With HSE06+MBD-FI (on r2SCAN+rVV10's structures), we obtain for KNH₂ (P2₁/m) (scheme: MBD-FI, parts: layers) (remark: unreliable with an alkali metal) an exfoliation energy in HSE06+MBD-FI of 26.9 meV/Å².

With r2SCAN+D4, we obtain for SiS (Cmcm) an energy above competing phases of 580 meV/atom.

Calculations on Hf₃GaN₂ (P6₃/mmc) with PBEsol yield a formation energy of -1.43 eV/atom.

With r²SCAN, we obtain for GaZnBaF₇ (P2₁/c) an elongation of the equilibrium shape of 1.14, a flatness of the equilibrium shape of 1.3, a share of the equilibrium shape on its main form of face of 25 %, a mean surface energy of the equilibrium shape of 0.52 J/m², a formation energy of a 5 nm particle of -3.195 eV per atom and a sphericity of the equilibrium shape of 0.907.

Calculations on the (010) surface of VO₂(B) with r2SCAN+U yield a surface energy of 0.82 J/m2.

With r2SCAN+rVV10, we obtain for GdK₃Br₃Cl₃ (R3) a bulk modulus of 16 GPa.

Calculations on a neutral missing oxygen atom (v_O) in Ti₂Sc₂O₇ (C2/m) (O-rich conditions) with HSE06 yield a formation energy of 5.85 eV.

With r2SCAN+rVV10, we obtain for the (011̄5) surface of Bi₈Se₃ (R3̄m) a work function of 4.11 eV.